Computed values

[optB88-vdW on rev-vdW-DF2 geometries] clean titanium (0001) surface, ordered monolayer of the carboxylic acid C9H18O2 (R-COOH → RCOO* + ½ H2, R = octyl), 3.85 molecules per nm², 2 per cell (remark: not checked against measurements; r2SCAN+rVV10's magnetism here may be an artefact; a carboxylate has bent over, and binds through its carbon too; without spin, though the layer may be magnetic): monolayer formation energy per molecule from the uncoated substrate and the vapor (negative values favorable) = -5.87 eV
[BEEF-vdW on rev-vdW-DF2 geometries] α-Al2O3 (surface orientation (1-102), no adsorbates), ordered monolayer of the phosphonic acid C6H7O3P (R-PO(OH)2 → RPO3H* + H*, R = phenyl, H* on a surface anion), 4.11 molecules per nm², 2 per cell (remark: not checked against measurements; protons moved, so the layer isn't quite the equation's product): monolayer formation energy per molecule from the uncoated substrate and the vapor (negative values favorable) = -3.72 eV